intermetallic Nb3Ru4Ag (I4/mmm, no. 139) by SevenNet-0 (machine-learned potential) => softest optical mode frequency at q = 0 (negative if unstable) 32.89 cm⁻¹
Ca6SnO8 (calcium tin oxide) (Fm-3m, no. 225) by r2SCAN meta-GGA => softest optical mode frequency at q = 0 (negative if unstable) 130.6 cm⁻¹, average κL at 300 K 9.379 W m⁻¹ K⁻¹, directionally averaged lattice thermal conductivity at 300 K without isotope scattering 9.507 W m⁻¹ K⁻¹
AgTl2AlF6 (Fm-3m) by DFT (PBEsol) => softest optical mode frequency at q = 0 (negative if unstable) -27.29 cm⁻¹
Ga4InP3As2 (I-4m2, no. 119) by GFN1-xTB (tight binding) => softest optical mode frequency at q = 0 (negative if unstable) 33.11 cm⁻¹
AlGa4As3N2 (C2, no. 5) by PET-OMAD-S (machine-learned potential) => softest optical mode frequency at q = 0 (negative if unstable) 103.1 cm⁻¹
intermetallic TiIr7 (Fm-3m, no. 225) by DFT (PBEsol) => softest optical mode frequency at q = 0 (negative if unstable) 104.1 cm⁻¹
Zn3PI3 (Pm) by DFT (PBEsol) => softest optical mode frequency at q = 0 (negative if unstable) 35.60 cm⁻¹, average high-frequency dielectric constant 6.155, long-wavelength refractive index n∞ averaged over polarisation directions 2.481
K2S2O5 (P2_1/m, no. 11), -0.75% (001) biaxial strain by HSE06 hybrid DFT => softest optical mode frequency at q = 0 (negative if unstable) 45.24 cm⁻¹
HfPdCuIn (F-43m), +4.5% biaxial strain in the (110) plane by HSE06 hybrid DFT => softest optical mode frequency at q = 0 (negative if unstable) 70.14 cm⁻¹
atokite (SnPd3), +0.75% (111) biaxial strain by PET-OMAD-S (machine-learned potential) => softest optical mode frequency at q = 0 (negative if unstable) 108.7 cm⁻¹
Mn3HgS2Te2 (R3m, no. 160) by r2SCAN meta-GGA (remark: not the ground state) => softest optical mode frequency at q = 0 (negative if unstable) 20.31 cm⁻¹
intermetallic BaSrCu4 (Immm, no. 71) by HSE06 hybrid DFT => softest optical mode frequency at q = 0 (negative if unstable) 53.79 cm⁻¹
intermetallic WNbRuNi (Pmmm, no. 47) by PET-OMat-S (machine-learned potential) => softest optical mode frequency at q = 0 (negative if unstable) 96.59 cm⁻¹
intermetallic Ni7Al (I4/mmm, no. 139), -0.75% (100) biaxial strain by EAM (force field) => softest optical mode frequency at q = 0 (negative if unstable) 159.8 cm⁻¹
TaK2SBr5 (I4mm, no. 107) by DFT (PBEsol) => softest optical mode frequency at q = 0 (negative if unstable) -30.54 cm⁻¹, average high-frequency dielectric constant 4.130, long-wavelength refractive index n∞ averaged over polarisation directions 2.032
intermetallic Ca2AgMg (Amm2, no. 38) by DFT (PBEsol) => softest optical mode frequency at q = 0 (negative if unstable) 85.25 cm⁻¹
Ba2Ga3Si (barium gallium silicide) (P6/mmm, no. 191) by HSE06 hybrid DFT => softest optical mode frequency at q = 0 (negative if unstable) 64.53 cm⁻¹
CdZn3Mg2S2Se4 (P1, no. 1), -3% (100) biaxial strain by HSE06 hybrid DFT => softest optical mode frequency at q = 0 (negative if unstable) 50.87 cm⁻¹
CoPdAgIn (Pmmm) by CHGNet 0.3.0 (machine-learned potential) (remark: doubtful: it relaxed to a cell whose proportions differ from the given one's by over 8%) => softest optical mode frequency at q = 0 (negative if unstable) 104.6 cm⁻¹
La2BiO2 (lanthanum bismuth oxide) (I4/mmm, no. 139), sheared by +3.38% between the [001] and [100] axes by r2SCAN meta-GGA => softest optical mode frequency at q = 0 (negative if unstable) 56.99 cm⁻¹
Be2SnSiP4 (I-4), +3% biaxial strain in the (001) plane by r2SCAN meta-GGA => softest optical mode frequency at q = 0 (negative if unstable) 141.8 cm⁻¹, average high-frequency dielectric constant 9.354, long-wavelength refractive index n∞ averaged over polarisation directions 3.058
intermetallic TiAu2 (I4/mmm, no. 139), [100] axis strained uniaxially by +1.6% by r2SCAN meta-GGA => softest optical mode frequency at q = 0 (negative if unstable) 113.9 cm⁻¹
Mo2Ti2Se5Te3 (P3m1, no. 156), +3% equibiaxial strain in (0001), other strain components zero by r²SCAN+rVV10 => softest optical mode frequency at q = 0 (negative if unstable) 12.11 cm⁻¹
BaSrNI (P-6m2, no. 187) by r2SCAN meta-GGA => softest optical mode frequency at q = 0 (negative if unstable) 34.13 cm⁻¹, average κL at 300 K 1.820 W m⁻¹ K⁻¹, basal-plane (⊥ c) lattice thermal conductivity at T = 300 K 2.053 W m⁻¹ K⁻¹, lattice thermal conductivity κL along c at 300 K 1.355 W m⁻¹ K⁻¹, directionally averaged lattice thermal conductivity at 300 K without isotope scattering 1.822 W m⁻¹ K⁻¹